Computed values

WIrCo$_2$, (010)-cut slab, approximately 9 Å in thickness, {10-10}-oriented in the parent hexagonal frame, nickel in place of the outermost iridium | r2SCAN | net magnetic moment μ 0.50 Bohr magnetons per atom
cubic Cs$_2$MnCl$_6$ (110) in Fm$\bar{3}$m, d$_{slab}$ = 14.3 Å | WC | net magnetic moment μ 0.33 Bohr magnetons per atom
monoclinic NaNiO$_2$ (010) in P2$_1$/c, d$_{slab}$ = 4.5 Å | r²SCAN+rVV10 | net magnetic moment μ 0.25 Bohr magnetons per atom
tetragonal MnCo$_4$ in I4/m | r²SCAN+SOC | net magnetic moment μ 2.14 Bohr magnetons per atom
rhombohedral IrRhCoNi in R3m | LDA | net magnetic moment μ 0.56 Bohr magnetons per atom
MnRu5Al4 in P4/mmm | PBEsol | net magnetic moment μ 0.22 Bohr magnetons per atom
Ru$_2$IrO$_6$, (0001)-cut slab, approximately 8 Å thick, {111} in cubic notation, with selenium replacing the outermost oxygen | LDA | net magnetic moment μ 0.33 Bohr magnetons per atom
monoclinic NiWO$_4$ (001) in P2$_1$/c, d$_{slab}$ = 10.0 Å | r2SCAN | net magnetic moment μ 0.33 Bohr magnetons per atom